Computed values

Q: What does r2SCAN+SOC give for MoTe$_2$ (space group P$\bar{6}$m2, No. 187) (remark: The undoped crystal's own electrons and holes change the coefficient by 10 μV/K or more up to 10¹⁹ per cm³ at 900 K, and the second set's often at heavier doping and lower temperature too. Those values hang on the gap, and on giving electrons and holes the same relaxation time. r2SCAN usually makes a gap too narrow. HSE06 gives these bands a gap of 1.17 eV)?
A: The intrinsic S at 600 K is -288 μV/K and the intrinsic S at 900 K is -185 μV/K.

Q: What does r2SCAN meta-GGA give for Ti$_3$Sm$_2$Na$_2$O$_{10}$ (space group I4/mmm, No. 139) (remark: has imaginary modes)?
A: The most imaginary phonon frequency is -263 cm^-1, the high-frequency edge of the phonon DOS is 924 cm^-1 and the highest Γ-point LO phonon wavenumber is 910 cm^-1.